Computed values

crystal & space group & case & method & remark & result \\
\hline
α-aluminium oxide & - & point defect $\mathrm{Be_{Al}}$, charge 0, spin 1/2, about C1 symmetry, nucleus: Al with 6 O at 1.86 to 2.00 Å, 2.0 Å from the atom with the most spin & PBEsol on HSE06 geometries & - & ²⁷Al quadrupolar coupling constant 2.92 MHz; integrated spin magnetization in the atom's Voronoi volume -0.004 electrons \\
TiSi2 & Cmcm & interstitial Nb & PBEsol on r²SCAN geometries & not checked against measurements; it pushes an atom of Ti off its site & heat of solution of Nb from bulk niobium 4.53 eV \\
gas-phase silylation reaction MoI$_4$ + SiH$_2$Cl$_2$ → Mo(SiHCl$_2$)I$_3$ + HI & - & - & PW6B95-D3(BJ)//ωB97X-D3(BJ) (ωB97X-V for some structures) & not checked against measurements & enthalpy of activation at 298 K (triplet pathway, from separated reactants) 102.2 kJ mol⁻¹ \\
O_i in a-In-Ga-O (In:Ga = 1:1) & - & mean over 4 sites with 1 In + 2 Ga around the defect's anion & HSE06 & a learned potential made the glass; not checked against measurements; it may sooner change its charge at some sites; a lower hop is often missed & lowest single-hop barrier (charge -2, the spare oxide ion moves on) 0.91 eV \\